Computed values

| Crystal | Space group | System | Functional | Remark | Result |
|---|---|---|---|---|---|
| Ni₃ZnC | Pm3̄m, No. 221 | ε_biax = -0.8% in the (001) plane | CHGNet 0.3.0 (machine-learned potential) | - | lowest optical phonon at the zone centre (negative if imaginary) -52.67 cm⁻¹ |
| Sc₂S₂BrI | Pmm2, No. 25 | - | HSE06+D3(BJ) | - | theoretical band gap 2.54 eV |
| Sr2Ag2SeTeF2 | P4mm | - | PET-MAD-S 1.6 (machine-learned potential) | - | formation energy -2.23 eV per atom |
| ordered ScTe₀.₅S₀.₅ | R3̄m, No. 166 | constrained to the Y₂TeS lattice | r²SCAN | - | mean distance to the nearest neighbour 2.830 Å; mean distance from the Sc site to its 3 nearest neighbours 2.716 Å |
| RuSn | Pm3̄m, No. 221 | - | SCAN | - | theoretical band gap 0.00 eV |
| V7Mo | I4/mmm | - | GGA-PBEsol | - | bulk modulus 207 GPa |
| ScGaY₂N₄ | Cmmm, No. 65 | - | PET-OMAD-S (machine-learned potential) | - | formation energy -1.36 eV per atom |
| Zr2Pd3Ag | P4mm | - | r²SCAN | - | formation energy -0.66 eV per atom |
| In₂Ga₂AlP₅ | I4̄m2, No. 119 | - | SCAN+rVV10 | - | formation energy -0.43 eV per atom |
| Zr₂TiGeO₈ | Pmmm, No. 47 | - | r²SCAN | doubtful: the cell and its end members may not have kept one structure | energy of mixing from Zr3GeO8 and Ti3GeO8 in the Pmmm structure 49.09 meV/atom |
| Al₆P₅As | C222, No. 21 | uniaxial strain ∥ [010]: +2.4%, transverse dimensions constant | DD-r2SCANH | - | theoretical smallest direct gap 2.378 eV |
| HfPdGa₂ | P4/mmm, No. 123 | - | SevenNet-0 (machine-learned potential) | - | elastic constant C44 46.58 GPa; Poisson's ratio (Hill average) 0.374; longitudinal speed of sound in a polycrystal 4.014 km/s; transverse speed of sound in a polycrystal 1.799 km/s; elastic Debye temperature 236.0 K |